Calculated properties

At the r²SCAN+rVV10 level, H2Ca2O3 (space group P-3m1) (-1.6% strain applied along the [11-20] axis) shows a median optical excitation energy of 10.50 eV, a strain energy of 1.333 meV atom⁻¹ and an applied uniaxial stress (σ > 0 for tension) of -1.986 GPa.
According to DFT-PBEsol, Ag3AlGa2S6 (space group P31m) (P31m order with 33% unlike pairs) has a median optical excitation energy of 4.455 eV and a ΔE relative to the P31m ordered structure (67% unlike pairs) of -0.298 meV atom⁻¹.
According to HSE06+BSE, BiF3 (space group P63/mmc) has a median optical excitation energy of 7.184 eV.
According to optB86b-vdW, post-perovskite MgGeO3 (space group Cmcm) (+2% biaxial strain in the (100) plane) has a median optical excitation energy of 10.12 eV.
At the v2-sregTM level, ordered Cd0.75Hg0.25S (space group Amm2) shows a median optical excitation energy of 5.197 eV.
At the DFT-PBEsol level, MgPb3S2SeTe (space group I4mm) shows a median optical excitation energy of 2.704 eV.
At the r²SCAN-L level, P4Se2S3 (space group C2/c) shows a median optical excitation energy of 4.096 eV.
According to DFT (LDA), tetragonal perovskite strontium stannate has a median optical excitation energy of 8.588 eV.
At the vdW-DF2 level, Ba3In2O6 (space group I4/mmm) shows a median optical excitation energy of 6.094 eV.
At the DFT-PBEsol level, sillimanite (Al2SiO5) shows a median optical excitation energy of 12.47 eV.
At the DFT (r2SCAN) level, magnesium telluride (MgTe) (space group Fm-3m) (+1% strain applied along the [001] axis) shows a median optical excitation energy of 4.872 eV.
According to rev-vdW-DF2, Mg2Ge5ZnO8 (space group P4mm) (at 1.5 GPa) has a median optical excitation energy of 5.039 eV.